Calculated properties

Crystal; Space group; Method; Volume [A^3/atom]
DyCuOTe; P4/nmm; PBEsol; 18.3